compound  space group  case  theory  result
Zr₄Ag₃In  P4/mmm  -  optB88-vdW  density of states within about 0.2 eV of the Fermi level 0.990 states/eV per atom
NiAuSn  I4/mmm  [100] axis strained uniaxially by +0.75%  r²SCAN+rVV10  density of states within about 0.2 eV of the Fermi level 0.633 states/eV per atom; energy relative to the unstrained cell 0.312 meV/atom; uniaxial stress, positive in tension 0.782 GPa
ZrNbGe₂Sb₂  P4mm  -  mBEEF  density of states within about 0.2 eV of the Fermi level 0.285 states/eV per atom
Ti3Pt  Pm-3n  +1% biaxial strain in the (111) plane  MS2  density of states within about 0.2 eV of the Fermi level 1.217 states/eV per atom
Y₂Co₂RhSi  C2/m  -  PBEsol+SOC  density of states within about 0.2 eV of the Fermi level 0.812 states/eV per atom
Zr2FeZn  P4/mmm  -  optB88-vdW  density of states within about 0.2 eV of the Fermi level 0.679 states/eV per atom; mean Fermi velocity 3.194 10⁵ m/s; spin polarisation near the Fermi level 20.67 %; largest spin moment on one atom 0.786 μB
Zr2TiCu  P4/mmm  -  r²SCAN  density of states within about 0.2 eV of the Fermi level 0.753 states/eV per atom; mean Fermi velocity 2.968 10⁵ m/s
LaCu2In3  P6/mmm  -  HSE  density of states within about 0.2 eV of the Fermi level 0.300 states/eV per atom; shear modulus (Hill average) 40.64 GPa; Young's modulus (Hill average) 102.8 GPa; elastic constant C11 118.6 GPa; elastic constant C12 49.44 GPa; elastic constant C13 48.95 GPa
Ag2Se  P-3m1  -  r²SCAN  density of states within about 0.2 eV of the Fermi level 0.159 states/eV per atom; mean Fermi velocity 3.643 10⁵ m/s
MgTaCu₄  F-43m  -  vdW-DF-C09  density of states within about 0.2 eV of the Fermi level 0.692 states/eV per atom
OsTlOCl4  C2/m  -  rVV10  density of states within about 0.2 eV of the Fermi level 0.536 states/eV per atom
TiNbSiC  P-6m2  at the lattice parameters of TiNbGaC  GGA-PBEsol  density of states within about 0.2 eV of the Fermi level 0.479 states/eV per atom